We ran r2SCAN on Ca5Al6V4O24 [#98] and found that its total magnetic moment per atom is 0.00 μB/atom.
We ran r2SCAN on YNb3O9 [#4] and found that its total magnetic moment per atom is 0.00 μB/atom.
We ran vdW-DF-cx on TiNiAu [#129] and found that its total magnetic moment per atom is 0.00 μB/atom.
When Ba5P9 [#43] is calculated with r²SCAN+rVV10, the total magnetic moment per atom is 0.00 μB/atom.
We ran optB86b-vdW on Mo3SeF24 [#225] and found that its total magnetic moment per atom is 0.00 μB/atom.
We ran r2SCAN on Ba4Nb2O9 [#176] and found that its total magnetic moment per atom is 0.00 μB/atom.
When BaSrTa2O4N2 [#51] is calculated with r²SCAN+rVV10, the total magnetic moment per atom is 0.00 μB/atom.
We ran r2SCAN on Mn2ZrO6 [#60] and found that its total magnetic moment per atom is 0.00 μB/atom.
When CsSrSb [#62] is calculated with HSE06+D3, the total magnetic moment per atom is 0.00 μB/atom.
We ran r2SCAN on W6GeSi [#51] and found that its total magnetic moment per atom is 0.00 μB/atom.
We ran r2SCAN on Li4Mo4N7 [#160] and found that its total magnetic moment per atom is 0.00 μB/atom.
We ran r2SCAN on RhIn2 [#63] and found that its total magnetic moment per atom is 0.00 μB/atom.
We ran PBEsol on Hf6Zr7AsN12 [#187] and found that its total magnetic moment per atom is 0.00 μB/atom.
When NaBa2La5Zn16Al8 [Pmmm] is calculated with r²SCAN+rVV10, the total magnetic moment per atom is 0.00 μB/atom.
We ran r2SCAN on Sr5Ta6O20 [#2] and found that its total magnetic moment per atom is 0.00 μB/atom.
When Cu4Nb4Mo3Se14 [#148] is calculated with r²SCAN+rVV10, the total magnetic moment per atom is 0.00 μB/atom.
When Ba3Au2Se2 [#199] is calculated with r2SCAN, the total magnetic moment per atom is 0.00 μB/atom.
When SiP [#12] is calculated with HSE06, the total magnetic moment per atom is 0.00 μB/atom.
When N2O3 [#19] is calculated with HSE06+D3, the total magnetic moment per atom is 0.00 μB/atom.
We ran r2SCAN on RbSc3O5 [#63] and found that its total magnetic moment per atom is 0.00 μB/atom.
We ran r²SCAN+U on Mn2ScSbO6 [C2/c] and found that its total magnetic moment per atom is 0.00 μB/atom.
When Bi4Cu4S9 [#62] is calculated with r2SCAN, the total magnetic moment per atom is 0.00 μB/atom.
When Cd4ZnTe5 [#160] is calculated with r²SCAN+rVV10, the total magnetic moment per atom is 0.00 μB/atom.
When Na2ZnSiO4 [#7] is calculated with r2SCAN, the total magnetic moment per atom is 0.00 μB/atom.
We ran HSE06 on B1 GaN and found that its total magnetic moment per atom is 0.00 μB/atom.
When Nb3Ir5 [#139] is calculated with BEEF-vdW, the total magnetic moment per atom is 0.00 μB/atom.
We ran r2SCAN on YInN2 [P3m1] and found that its total magnetic moment per atom is 0.00 μB/atom.
We ran r2SCAN on CaGeO3 [#167] and found that its total magnetic moment per atom is 0.00 μB/atom.
When CsPt5Ga8 [#127] is calculated with r2SCAN, the total magnetic moment per atom is 0.00 μB/atom.
When La6As2Te3Se [C2/m] is calculated with r²SCAN+rVV10, the total magnetic moment per atom is 0.00 μB/atom.
When MnNi2Pt3 [P4/mmm] is calculated with r2SCAN (remark: the magnetic order is undecided), the total magnetic moment per atom is 0.21 μB/atom.
We ran r2SCAN on Ir4Ge3B [#6] and found that its total magnetic moment per atom is 0.00 μB/atom.